DFT results

Formula; Symmetry; Case; experimental value; Functional; Remark; Result
trigonal Rb2HfF6 (rubidium hexafluorohafnate(IV)); P-3m1, trigonal; (11-20) slab, 6.1 Å thick; -; DFT-HSE06; -; IP 9.56 eV
AuBa3; -; (11-20) thin film, roughly 14 angstroms thick; -; DFT-PBEsol; -; "unit-cell edge length a 7.963 Å; cell parameter along the b axis 11.35 Å; nearest-neighbor distance averaged over all atoms 3.455 Å; height difference Δz between the highest and lowest atoms 11.60 Å"
beta-Li3TaO4; C2/c; Co substituting for Li (site 3 of 3), 1 in 12; -; WC; -; "net spin magnetisation per cell 2 μ_B; largest single-site spin moment (m_max) 1.904 μ_B"
cubic Cu4RhTi; F-43m, cubic; substitutional hafnium on the titanium site, 1/4 substitution; -; HISS; -; DOS within ~0.4 eV of EF 0.491 states/eV per atom
cubic Se (elemental selenium); Pm-3m, cubic; substitutional bromine impurity, 1/32 substitution; -; DFT-r2SCAN; -; DOS within ~0.4 eV of EF 0.509 states/eV per atom
monoclinic ZrS3 (zirconium trisulphide); P21/m, monoclinic; -; optical gap = 2.17 eV (monoclinic, single crystal, optical transmission); HSE06+D3(BJ); -; "computed maximum gap around the Fermi energy 1.991 eV; computed energy gap between occupied and unoccupied states 1.991 eV"
cubic NiRhTa6; Pm-3, cubic; -; -; LAK; doubtful: it includes the strain energy of another functional's geometry; formation enthalpy -0.18 eV atom⁻¹
RhAg7; Fm-3m; -; -; DFT (LDA); -; DOS within ~0.4 eV of EF 0.491 states/eV per atom
trigonal AuV8Ta3; P3m1, trigonal; neutral missing vanadium atom (site 3 of 4), 36-atom simulation cell, with respect to the elemental phases; -; DFT-r2SCAN; -; energy of formation 2.51 eV
Na2PtSe2; Cmc21; -; -; DFT (LDA); -; volume per atom 21.1 Å^3/atom
monoclinic Ag2SrTe2; C2/c, monoclinic; -; -; HISS; -; computed band gap Eg 2.12 eV
orthorhombic GaPtV; Cmcm, orthorhombic; -; -; rMS-RPBEl; -; "DOS within ~0.4 eV of EF 0.572 states/eV per atom; largest single-site spin moment (m_max) 1.820 μ_B"
monoclinic Mo3TiS6Se2; Pm, monoclinic; neutral titanium antisite on the molybdenum site (site 3 of 3), supercell of 24 atoms; -; vdW-DF-C09; -; DOS within ~0.4 eV of EF 0.573 states/eV per atom
tetragonal InAg2Au; I4/mmm, tetragonal; -; -; DFT-PBEsol; -; lowest zone-centre optic mode frequency (negative when imaginary) 77.07 cm⁻¹
tetragonal AlBaSiF; P4/nmm, tetragonal; neutral missing fluorine atom, 32-atom simulation cell, with respect to the elemental phases; -; r²SCAN+rVV10; -; energy of formation 5.79 eV
orthorhombic Ag2Mg4CaSr; Pmm2, orthorhombic; -; -; DFT-r2SCAN; -; DOS within ~0.4 eV of EF 0.574 states/eV per atom
AlGa3Te3Se; Cm; -; -; GW (G0W0@PBEsol); -; computed band gap Eg 0.93 eV
tetragonal Mg2Ca6Sr; P4/mmm, tetragonal; neutral missing calcium atom (site 2 of 3), 36-atom simulation cell, with respect to the elemental phases; -; BEEF-vdW; doubtful: it includes the strain energy of another functional's geometry; energy of formation 1.05 eV
Mg3RuPd2Sn3; P-62m; (10-10) surface, 19.7 Å film; -; DFT-r2SCAN; -; surface energy γ 1.10 J/m^2
orthorhombic Cu2SiSe3; Imm2, orthorhombic; neutral argon interstitial, supercell of 30 atoms; -; DFT-HSE06; -; DOS within ~0.4 eV of EF 0.020 states/eV per atom
rhombohedral Cu5Ge; R32, rhombohedral; -; -; DFT-r2SCAN; -; DOS within ~0.4 eV of EF 0.260 states/eV per atom
pyrite-type palladium dinitride; Pa-3, cubic; substitutional tantalum on the palladium site, 1/16 substitution; -; MACE-MPA-0 (machine-learned potential); -; substitutional energy -1.50 eV
rhombohedral TlKO2; R-3m, rhombohedral; (11-20) slab, 5.2 Å thick; -; DFT-r2SCAN; -; IP 4.78 eV
trigonal NiFe2Mn; P3m1, trigonal; (11-20) slab, 3.7 Å thick; -; HSE12s; -; computed band gap Eg 0.00 eV
tetragonal GaPt2Fe; I4/mmm, tetragonal; (100) slab, 7.8 Å thick; -; DFT-HSE06; doubtful: the cells may be in different spin or electronic states, so their differences needn't come from the stated change; vacuum work function 4.53 eV
FrScSe2; P63/mmc; -; -; DFT-PBEsol; -; lowest zone-centre optic mode frequency (negative when imaginary) 36.45 cm⁻¹
tetragonal PdRb2H4; I4/mmm, tetragonal; (100) slab, 15.0 Å thick; -; DFT-HSE06; -; computed Eg (direct) 3.747 eV
Tl2LiAgI2Cl2; Pmm2; -; -; DFT-PBEsol; -; effective mass of electrons 0.55 mₑ
AuGeP2; I-42d; neutral P vacancy, 32-atom cell; -; DFT-r2SCAN; -; DOS within ~0.4 eV of EF 0.407 states/eV per atom
rhombohedral ZnRu4V3; R-3m, rhombohedral; (11-20) slab, 4.2 Å thick; -; DFT-PBEsol; -; DOS within ~0.2 eV of EF 0.968 states/eV per atom
tetragonal Ni2PdFe2Mn; P4/mmm, tetragonal; -; -; DFT-HSE06; doubtful: it includes the strain energy of another functional's geometry; formation enthalpy -0.26 eV atom⁻¹
rhombohedral Zr2HfS6; R-3, rhombohedral; isolated sheet, 2L; -; DFT (LDA); -; electron affinity (EA) 5.54 eV